With HSE06 ΔSCF on r2SCAN+rVV10 geometries, we obtain for a surface Si atom (bonded to 3 Si, and to O of the adsorbate; 0.4 Å below the adsorbate-free surface's top heavy atom) beside intact adsorbed SiMe3(OMe) on Si(100)-p(2×2) (clean, buckled dimers) (coverage 0.85 per nm²) (remark: its lab check passed, but had no case like this; at best metastable, as a reacted form is lower) a Si 2p3/2 BE (vs. E_vac of the adsorbate-free surface, one-point calibration to experiment) of 105.33 eV and a Si 2p3/2 relative binding energy (substrate line set to zero) of 1.04 eV.

Calculations on a Si atom (bonded to O and 3 C) of intact adsorbed SiMe3(OEt) on dried amorphous SiO2, with strained, exposed Si and 1.4 free OH per nm² (coverage 0.69 per nm²) with r2SCAN ΔSCF on r2SCAN+rVV10 geometries (remark: its lab check passed, but had no case like this; one small patch, and a learned potential made the glass; the surface is metastable, as it has a lower form) yield a Si 2p3/2 BE (vs. E_vac of the adsorbate-free surface, one-point calibration to experiment) of 107.54 eV, a Si 2p3/2 relative binding energy (substrate line set to zero) of -1.28 eV, an initial-state contribution to the Si 2p3/2 core-level shift relative to the substrate peak of -1.02 eV and a Si 2p3/2 XPS shift due to final-state effects, measured from the substrate's own peak of -0.26 eV.